[DFT (r2SCAN)] Σ9 (552)/(-1-12)[1-10] asymmetric tilt grain boundary in bcc W (remark: this method missed its lab check): grain boundary energy (γ_gb) = 2.832 J/m2, excess volume per unit interface area = 0.34 Å
[DFT (PBEsol)] asymmetric 27.8° grain boundary (2 -8 7)/(-10 4 1) (Σ13) in CsCl-type RuAl (remark: not checked against measurements; a lower structure may exist): grain boundary energy (γ_gb) = 1.77 J/m2
[DFT (r2SCAN)] [1-10] Σ3 asymmetric tilt GB of face-centered cubic Ir, boundary plane (11-1)/(-1-15) (remark: this method missed its lab check): grain boundary energy (γ_gb) = 1.529 J/m2, excess volume per unit interface area = 0.29 Å
[RPBE] asymmetric 48.6° grain boundary (2 -5 0)/(-14 -1 8) (Σ87) in fcc Cu (remark: not checked against measurements): grain boundary energy (γ_gb) = 0.85 J/m2
[DFT (r2SCAN)] Σ27 (552)[1-10] symmetric tilt grain boundary in bcc Mo (remark: this method missed its lab check): grain boundary energy (γ_gb) = 2.22 J/m2, excess volume per unit interface area = 0.26 Å
[RPBE] the Σ5 (430)/(100)[001] asymmetric tilt grain boundary in fcc Al (remark: the same calculation in r2SCAN missed its lab check): GBE (grain boundary energy) = 0.509 J/m2
[DFT (PBEsol)] Rh (FCC) Sigma 11 (995)/(-3 -3 13)[1-10] asymmetric tilt GB (remark: the same calculation in r2SCAN missed its lab check; a lower structure may exist; may depend on the cell's size): GBE (grain boundary energy) = 1.219 J/m2